GaN (gallium nitride), (Mn_Ga + Li_Ga) complex, charge 0, spin 1, about Cs symmetry, nucleus: Ga with 4 N at 1.92 to 2.00 Å, 3.18 Å from the atom with the most spin, mean of 2 alike by PBEsol on HSE06 geometries -> ⁶⁹Ga nuclear quadrupole coupling eQV_zz/h 24.5 MHz, spin density integrated over the atom's Voronoi cell 0.013 electrons